Simulation summary

crystal	space group	system	method	remark	result	experiment
Ti3Cu4Si2	P-62m	(10-10) surface, 20.9 Å film	PBEsol	-	density of states within about 0.2 eV of the Fermi level 0.557 states/eV per atom	-
GdF3	Pnma	-	r2SCAN	-	formation energy -4.41 eV per atom	formation enthalpy -1699 kJ/mol (orthorhombic, 298 K)
beta-BiF3	-	(100) slab, 6.5-Å-thick slab	HSE06	-	theoretical band gap 6.26 eV	-
H2MnP2O7	C2/c	silicon-on-phosphorus substitution, 1 of 8 replaced	r2SCAN	-	lattice constant a 7.062 Å; lattice constant b 7.800 Å; lattice constant c 9.401 Å; mean distance from the doped site to its 4 nearest neighbours 1.628 Å; change in volume per atom -1.721 %	-
Ca4Pd2N	I4/mmm	-	HSE12s	-	density of states within about 0.4 eV of the Fermi level 0.381 states/eV per atom	-
Y3Zn2Ga	P4/mmm	(110) slab, 5.0-Å-thick slab	WC	doubtful: it includes the strain energy of another functional's geometry	surface energy 1.37 J/m²	-
Ti3MoC3	Cmcm	(001) slab, 10.7-Å-thick slab	BEEF-vdW	doubtful: it includes the strain energy of another functional's geometry	surface energy 1.76 J/m²	-
AcOH	R-3m	(10-10) slab, 4.8-Å-thick slab	LDA	-	ionization potential 3.90 eV	-
CsMg3CdAs3	Pmm2	neutral magnesium-on-cadmium antisite defect, 32 atoms per supercell, pure elements as reference	SCAN	doubtful: it includes the strain energy of another functional's geometry	formation energy -0.89 eV	-
KRb2Pb2Cl8	P-1	-	r2SCAN	-	volume 41.9 Å³ per atom	-
Pd2Te3	R-3m	(11-20) slab, 6.0-Å-thick slab	r2SCAN	-	mean distance to the nearest neighbour 2.641 Å; distance between the film's outermost nuclei 5.193 Å; shortest distance between two atoms 2.612 Å	-
V	Fd-3m	-	AM05	-	density of states within about 0.2 eV of the Fermi level 1.505 states/eV per atom	-